{"formula": "freestanding ZrO2 membrane with (011) faces and 8 cation layers, derived from the polar oIII polymorph (Pca2_1)", "case": "polar direction c, strained -3% along both in-plane directions, no surface passivation", "xc": "r2SCAN+rVV10", "remark": "not checked against measurements; it may have no barrier to the lower form; only metastable", "mean bond distance from O to its 2 nearest-neighbor cations at the surface the polarization points away from [Å]": 2.00, "average partial charge (Bader) of O with cation coordination number 2 at the negative polar surface [e]": -1.25, "mean bond distance from O to its 3 nearest-neighbor cations at the surface the polarization points away from [Å]": 2.12, "average partial charge (Bader) of O with cation coordination number 3 at the negative polar surface [e]": -1.31}
{"formula": "interstitial H near the interface of Si3N4 with Al0.25Ga0.75N of either polarity", "case": "interface 2: Si3N4 on N-face Al0.25Ga0.75N(000-1), distance into amorphous Si3N4: 0.1 Å, coordination at charge +1: 1 N, at charge -1: 1 Si", "xc": "HSE06", "remark": "one site in one model; includes a wider rearrangement of the stack; its depth differs with its charge; this method missed its lab check; includes rebonding", "mass-weighted displacement ΔQ between charge states +1 and -1 [amu^½ Å]": 13.4}
{"formula": "amorphous Ga-Zn oxide (Ga:Zn = 2:1)", "case": "Ga atom (bonded to 5 O; 3.92 Å from the defect) at an O vacancy holding one H (charge +1; as H on metal; the missing O was bonded to 2 Ga and 1 Zn; nearest metals Ga at 1.6 Å, Zn at 1.9 Å, Ga at 2.1 Å, Zn at 3.4 Å and Zn at 3.7 Å)", "xc": "LAK on r2SCAN geometries", "remark": "such values missed their lab check; a learned potential made the glass", "gallium-71 quadrupolar coupling C_Q [MHz]": -21.9}
{"formula": "abstraction Nb(CH3)3Cl2(g) + Cl(g) → Nb(CH2)(CH3)2Cl2(g) + HCl(g)", "xc": "transition-state theory with Eckart tunneling on CCSD(T)//ωB97X-D3(BJ)", "remark": "not checked against measurements; its basis overbinds saddles with such heavy atoms, so the barrier is probably too low", "log10 rate constant (cm3 molecule-1 s-1, 100 °C, high-P limit)": -10.2, "log10 rate constant (cm3 molecule-1 s-1, 200 °C, high-P limit)": -10.5, "log10 rate constant (cm3 molecule-1 s-1, 300 °C, high-P limit)": -10.6, "log10 rate constant (cm3 molecule-1 s-1, 400 °C, high-P limit)": -10.6}
{"formula": "cubic Sc2O3", "case": "ruthenium on the scandium site, site 8a, first coordination shell 6 × O, average site–O distance 2.12 Å", "xc": "HSE06", "highest stable charge state [e]": 2}
{"formula": "the reaction Co(CH2CHCH2)(CO)3* → Co(CH2CHCH2)(CO)2* + CO* on Co/Si-terminated CoSi(100) precovered with 15.4 H per nm²", "case": "1.56 nm² cell", "xc": "rev-vdW-DF2", "remark": "this method missed its lab check on clean surfaces' barriers", "transition-state level on the energy profile, with the gas-phase reactant as zero [eV]": -0.37}
{"formula": "gaseous Cr(C2H4)(CO)4", "case": "name: tetracarbonyl(ethylene)chromium", "xc": "binary-encounter-Bethe (BEB) theory on Hartree-Fock orbitals with an ωB97M-V threshold", "remark": "not checked against measurements", "k_ion (Maxwellian electrons, k_BT = 2 eV) [m³/s]": 5.2e-16, "k_ion (Maxwellian electrons, k_BT = 3 eV) [m³/s]": 3.3e-15, "k_ion (Maxwellian electrons, k_BT = 5 eV) [m³/s]": 1.9e-14, "k_ion (Maxwellian electrons, k_BT = 10 eV) [m³/s]": 1.1e-13}
{"formula": "β-Si3N4(0001) with 6.0 NH2 and 6.0 NH per nm²", "case": "band of the antisymmetric N-H stretch of weakly hydrogen-bonded NH2 bonded to Si (one mode per cell) at the reacting site before the step N-H* + B2H6 → N-B2H5* + H2, 1.5 nm² cell", "xc": "r2SCAN+rVV10", "remark": "such values missed their lab check in r2SCAN+rVV10", "ω_harm [cm-1]": 3601, "harmonic frequency with H replaced by D [cm-1]": 2654}
{"formula": "wurtzite AlN", "sg": "P63mc", "case": "Mo on Al's site, charge +1, spin 1, about C3v symmetry, nucleus: N with 3 Al at 1.91 Å and 1 Mo at 2.06 Å, 2.06 Å from the atom with the most spin", "xc": "PBEsol on HSE06 geometries", "isotropic ¹⁴N hfcc [MHz]": -2.24, "¹⁴N anisotropic hyperfine constant b (A∥ = a + 2b) [MHz]": -1.15, "¹⁴N nuclear quadrupole coupling constant [MHz]": 0.74, "Voronoi spin population of the atom [electrons]": 0.097}
{"formula": "α-cristobalite SiO2(101) with 4.9 single silanols per nm²", "case": "reaction O-SiH2(NHtBu)* + NH2 → O-SiH(NHtBu)* + NH3 (hydrogen abstraction by a radical; following O-H* + SiH2(NHtBu)2 → O-SiH2(NHtBu)* + tBuNH2; the grafted Si is bonded to one O of the surface), 1.63 nm² cell", "xc": "HSE06-D3(BJ)//r2SCAN+rVV10", "computed HOMO–LUMO gap of the thin slab before reaction (including surface states) [eV]": 6.12, "ε_HOMO of the starting slab relative to the vacuum level [eV]": -7.12, "energy of the slab's lowest unoccupied state relative to the vacuum level before reaction [eV]": -1.00, "computed gap between the highest occupied and lowest unoccupied levels of the thin slab at the transition state (surface states included) [eV]": 3.37, "computed E_gap (thin slab, incl. surface states, after reaction, any gas product removed) [eV]": 2.92, "post-reaction HOMO level of the slab relative to E_vac (any gaseous by-product removed) [eV]": -5.34}
{"formula": "Rh", "sg": "Fm-3m", "case": "adsorbed atomic N on the (111) surface, unreconstructed, with the B step (close-packed, with a triangular microfacet), on the vicinal (332) surface with terraces 12.3 Å wide, one N per 8.0 Å of step, with N at the step, in an hcp hollow, bonded to 1 Rh of the step's edge and 2 Rh of the terrace", "xc": "PBEsol", "remark": "converged only to about 0.04 eV", "work-function shift Δφ with respect to the clean surface [eV]": 0.15}
{"formula": "overall reaction Pt(CH3)2(CO)2(g) + (1/2) CH3OH(g) = Pt(s) + (5/2) CO(g) + 2 CH4(g)", "xc": "CCSD(T) with measured sublimation enthalpies", "Δ_rH(298 K) [eV]": -0.96}